DFT-PBEsol gives a neutral Sc-on-Al antisite (site 1 of 2) in Sc4AgAl3 (Pmmm) (32-atom cell) a density of states N(E) averaged over approximately E$_F$ ± 0.4 eV of 0.822 states/eV per atom.
PBEsol+DMFT gives the point defect Cr$_\text{Y}$ in AlB2-type YB$_2$ (on 1 of 8 sublattice sites) a largest screened d-shell local moment in the paramagnetic phase of 1.013 Bohr magnetons and a maximum equal-time d-shell moment of 2.303 Bohr magnetons.
mBEEF predicts that the (001) surface of Cu2Al (Cmcm) (8.5 Å film) has a density of states N(E) averaged over approximately E$_F$ ± 0.2 eV of 0.363 states/eV per atom.
PET-MAD-S 1.6 (machine-learned potential) predicts that the point defect V$_\text{Hf}^{0}$ in FeB-type HfSi (32-atom simulation cell, Si-rich chemical potentials) has a formation energy E$_f$ of 1.70 eV.
DFT-PBEsol gives the (110) surface of Ti2WAl (Fm-3m) (11.1 Å film) a specific surface energy of 2.37 J m-2.
hybrid DFT (HSE06) gives the point defect Pt$_\text{Co}$ in CaRuCoSi$_2$ (No. 119) (on 1 of 5 sublattice sites) (remark: doubtful: it includes the strain energy of another functional's geometry) an energy of substitution of -2.13 eV.
BEEF-vdW gives In3Ga3P2Sb2As2 (C2) (remark: doubtful: it includes the strain energy of another functional's geometry) a mixing energy relative to In$_3$Ga$_3$P$_2$Sb$_4$ and In$_3$Ga$_3$P$_2$As$_4$ in the C222 structure of 7.050 meV per atom.
DFT-PBEsol gives HfSiC2 (Pmc21) a volume per atom of 12.6 Å3/atom.
r2SCAN+D3(BJ)-ATM gives a (110)-oriented surface of ZrO$_2$ (No. 29) (7.3-Å-thick slab) an ionisation energy of 6.00 eV.
DFT (r2SCAN) predicts that Sc$_4$P$_3$S (No. 65) has a density of states N(E) averaged over approximately E$_F$ ± 0.4 eV of 0.234 states/eV per atom, a modulus of rigidity (Hill average) of 74.36 GPa, a Young's modulus (Voigt–Reuss–Hill average) of 180.1 GPa, a VRH Poisson's ratio of 0.211, a longitudinal sound velocity v$_l$ (polycrystalline) of 7.706 km/s and a polycrystalline transverse sound velocity of 4.665 km/s.
DFT-PBEsol gives a (100)-oriented surface of Ti$_4$CO$_5$ (No. 12) (6.1-Å-thick slab) (remark: doubtful) a density of states N(E) averaged over approximately E$_F$ ± 0.2 eV of 0.441 states/eV per atom.
MACE-MPA-0 (machine-learned potential) gives RuCu8 (C2/m) a volume per atom of 12.3 Å3/atom.